First-principles data

| Formula | Space group | Theory | Volume [Å³/atom] |
|---|---|---|---|
| Ti<sub>8</sub>SnSi<sub>15</sub>O<sub>48</sub> | P1, #1 | r²SCANh | 11.7 |
| Be<sub>5</sub>TiN<sub>4</sub> | Pmma, #51 | DFT-r2SCAN | 7.2 |
| Zn2SiS4 | I-42m | DFT-HSE06 | 21.1 |
| KSnSbO3 | P213 | DFT-r2SCAN | 23.4 |
| Ba<sub>2</sub>Ag<sub>2</sub>NiO<sub>2</sub>Se<sub>2</sub> | I4/mmm, #139 | DFT-r2SCAN | 19.8 |
| LiPt<sub>3</sub> | Pm-3m, #221 | DFT-r2SCAN | 14.3 |
| NbNi<sub>2</sub>Cu | I4/mmm, #139 | DFT-r2SCAN | 12.4 |
| Zn<sub>2</sub>Mn<sub>3</sub>O<sub>8</sub> | P6<sub>3</sub>mc, #186 | DFT-HSE06 | 10.2 |